When I substituting for Te in La2AsTe (R3m) (1 in 13) is calculated with SCAN+rVV10 (remark: doubtful: it includes the strain energy of another functional's geometry), the substitution energy is 0.21 eV.
We ran HSE on Ag substituting for Nb (Ag_Nb) in A15 triniobium aluminide (1 out of 24) and found that its substitution energy is 0.08 eV.
We ran r²SCAN+D3(BJ)-ATM on P substituting for Se in TeOSe (P21/m) (1 in 8) and found that its substitution energy is 1.56 eV.
We ran N12 on Ga substituting for In (Ga_In) (12-fold site) in Sc3Rh2In4 (P-6) (1 out of 12) and found that its substitution energy is -0.42 eV.
When Zr substituting for Al in purple plague (AuAl2) (Fm-3m) (1 in 32) is calculated with HSE (remark: doubtful), the substitution energy is 0.42 eV.
We ran SevenNet-l3i5 (machine-learned potential) on vanadium substituting for Cu in chalcopyrite copper aluminum sulfide (1 out of 10) and found that its substitution energy is 0.78 eV.
When Bi substituting for Ti (Bi_Ti) (6-fold site) in LiScTi2O6 (R3) (1 out of 8) is calculated with TM (remark: doubtful: it includes the strain energy of another functional's geometry), the substitution energy is 7.15 eV.
We ran r²SCAN on Ag substituting for Mg (Ag_Mg) (next to 1 Bi, 1 In and 10 Mg) in Mg14InBi (P-6m2) (1 out of 42) and found that its substitution energy is -0.21 eV.
We ran HSE on Zn substituting for Al (Zn_Al) (next to 2 As and 2 P) in Ga3Al4P2As5 (I-4m2) (1 out of 8) (remark: doubtful: it includes the strain energy of another functional's geometry) and found that its substitution energy is 1.66 eV.
We ran r²SCAN on Ni substituting for Pt (Ni_Pt) (next to 1 Mn and 11 Pt) in MnPt8 (I4/mmm) (1 out of 24) and found that its substitution energy is 0.01 eV.
When Pt substituting for Au (Pt_Au) in TiAu2Cu (P4/mmm) (1 out of 16) is calculated with HSE (remark: doubtful: the cells may differ in a second way, such as a distortion that only some of them made, so their differences needn't come from the stated change), the substitution energy is -0.82 eV.
When Te substituting for P (Te_P) in BaIr8P4 (P-1) (1 out of 8) is calculated with TM (remark: doubtful: it includes the strain energy of another functional's geometry), the substitution energy is 2.24 eV.
We ran GGA-PBEsol on Ag substituting for Pt (Ag_Pt) in SrPtAl6 (P4/mmm) (1 out of 4) and found that its substitution energy is 2.51 eV.
When Te substituting for Sb (Te_Sb) in ordered ScAs0.5Sb0.5 (R-3m) (1 out of 7) is calculated with LDA (remark: doubtful: it includes the strain energy of another functional's geometry), the substitution energy is -0.92 eV.
When I substituting for Te (I_Te) in NiIn2Te4 (I-4) (1 out of 20) is calculated with optPBE-vdW (remark: doubtful: it includes the strain energy of another functional's geometry), the substitution energy is -0.42 eV.
When Sn substituting for Ti (Sn_Ti) (next to 4 C and 2 N) in ordered Hf0.5Ti1.5CN (P4/mmm) (1 out of 12) is calculated with GGA-PBEsol, the substitution energy is 5.99 eV.
We ran r²SCAN+SOC on In substituting for Cd (In_Cd) (site 2 of 3) in ordered Cd0.75Zn0.25Se0.5Te0.5 (Pm) (1 out of 12) (remark: doubtful: it includes the strain energy of another functional's geometry) and found that its substitution energy is 1.02 eV.
When Fe substituting for Li (Fe_Li) (site 1 of 3) in Li7TaO6 (R3) (1 out of 28) is calculated with HSE (remark: doubtful: it includes the strain energy of another functional's geometry), the substitution energy is 3.72 eV.
When Fe substituting for Be (Fe_Be) (next to 10 Be, 1 Ni and 3 Zn) in Be6NiZn (R-3m) (1 out of 24) is calculated with r²SCAN+rVV10, the substitution energy is 0.40 eV.
When Pd substituting for Ga (Pd_Ga) in Ga2S2Te (I41md) (1 out of 12) is calculated with HSE (remark: doubtful: it includes the strain energy of another functional's geometry), the substitution energy is 2.77 eV.
When Pb substituting for Bi (Pb_Bi) in PtPdAuBi (F-43m) (1 out of 8) is calculated with r²SCAN+SOC, the substitution energy is -0.31 eV.
We ran PBEsol+D3(BJ) on P substituting for S (P_S) (site 1 of 2) in Cu2CdSiS3Te (Cm) (1 out of 12) (remark: doubtful: it includes the strain energy of another functional's geometry) and found that its substitution energy is 1.45 eV.
When Ta substituting for Ti (Ta_Ti) in a sheet of TiPtSe4 (1 out of 6) is calculated with HSE (remark: doubtful: it includes the strain energy of another functional's geometry), the substitution energy is 1.55 eV.
When Ga substituting for Sn (Ga_Sn) in AgBiSnS4 (Imma) (1 out of 4) is calculated with MACE-MPA-0 (machine-learned potential), the substitution energy is -0.03 eV.
When Y substituting for La (Y_La) (site 1 of 2) in Ca3La3Sn4 (Amm2) (1 out of 9) is calculated with GGA-PBEsol, the substitution energy is 0.18 eV.
When Cr substituting for Fe (next to 3 Co, 10 Fe and 1 Ge) in Fe6CoGe (R-3m) (1 in 24) is calculated with optB86b-vdW (remark: doubtful: it includes the strain energy of another functional's geometry), the substitution energy is 0.69 eV.
We ran optB88-vdW on W substituting for Ta in AlB2-type TaB2 (P6/mmm) (1 in 8) (remark: doubtful: it includes the strain energy of another functional's geometry) and found that its substitution energy is 1.77 eV.
When S substituting for N in Mo3Ni2N (P4132) (1 in 4) is calculated with r²SCAN+rVV10, the substitution energy is 2.77 eV.
We ran r²SCAN+rVV10+SOC on Cu substituting for Nb (Cu_Nb) in A15 Nb3Si (1 out of 24) and found that its substitution energy is 0.64 eV.
When N substituting for C (N_C) (next to 5 Hf and 1 Mo) in Hf3MoC4 (P-1) (1 out of 16) is calculated with r²SCAN (remark: doubtful), the substitution energy is -1.79 eV.
When Mo substituting for Ta in TaNbSi (Fmmm) (1 in 12) is calculated with PET-MAD-S 1.6 (machine-learned potential), the substitution energy is 0.43 eV.
We ran r²SCAN+SOC on Pt substituting for Ru (Pt_Ru) in Ru2GaB (C2/c) (1 out of 12) (remark: doubtful: it includes the strain energy of another functional's geometry) and found that its substitution energy is 0.30 eV.